Computed values

compound, system, functional, result
gas-phase SiH(OCH3)3···AlH3 adduct formed prior to ligand exchange to SiH2(OCH3)2 and AlH2(CH3O), S = 0, ωB97X-D3(BJ), r_Al–O (bond formed during the reaction) 1.97 Å; Mayer bond order (MBO) of the Al–O bond created during the reaction 0.44
the second transition state in the aqueous cleavage of the Al-O bond of AlCl2(H2O)-OAl(OH)2(H2O) (a cluster model of Al2O3) by HF2⁻, "3 further explicit waters, etchant at 1 mol/L, a path on which the metal first binds the new group; at this point: Al-F forms and H transfer", B3LYP-D4/C-PCM, Al–O_LG distance (LG: leaving group) 1.873 Å; imaginary frequency (absolute value) 67 cm-1; internuclear distance of the nascent Al–F bond 2.833 Å; entering group–reaction centre–leaving group angle 78 deg